Calculated properties

Task: estimate the r²SCAN + T-matrix and Boltzmann transport result for F on C's site in 3C-SiC [F-43m] (charge +3, no free-carrier scattering, 1e20 defects/cm³) (remark: this method missed its lab check on dopants that give free carriers; the defect's scattering is probably a little low; rough, as a distortion around the defect is nearly unstable).
Answer: mean defect-induced phonon scattering rate at 2 THz 1.2 ns⁻¹, mean defect-induced phonon scattering rate at 3 THz 21 ns⁻¹, mean defect-induced phonon scattering rate at 4 THz 360 ns⁻¹, mean defect-induced phonon scattering rate at 6 THz 23 ns⁻¹, mean defect-induced phonon scattering rate at 8 THz 110 ns⁻¹ and mean defect-induced phonon scattering rate at 12 THz 79 ns⁻¹

Task: estimate the HSE06 (partly with r²SCAN force constants) + T-matrix and Boltzmann transport result for boron-site gallium in zinc blende BP [F-43m, cubic] (neutral, defect concentration 1 × 10²⁰ cm⁻³) (remark: the same calculation in r2SCAN missed its lab check).
Answer: mean defect-induced phonon scattering rate at 1.5 THz 0.16 ns⁻¹, mean defect-induced phonon scattering rate at 2 THz 0.61 ns⁻¹, mean defect-induced phonon scattering rate at 3 THz 5.5 ns⁻¹, mean defect-induced phonon scattering rate at 4 THz 72 ns⁻¹, mean defect-induced phonon scattering rate at 6 THz 100 ns⁻¹ and mean defect-induced phonon scattering rate at 8 THz 100 ns⁻¹